Calculated properties

crystal; space group; case; functional; me* [m_e]
BaB2ZrO6; R-3; +2% biaxial strain in the (0001) plane; r2SCAN meta-GGA; 1.08